Simulation summary

Mg5SSe4 in No. 160 was studied in SevenNet-l3i5+D3(BJ) (machine-learned potential), where its mean atomic volume equals 25.1 Å³/atom.
Li5NaO6 in No. 8 was studied in r²SCAN, where its mean atomic volume equals 9.4 Å³/atom.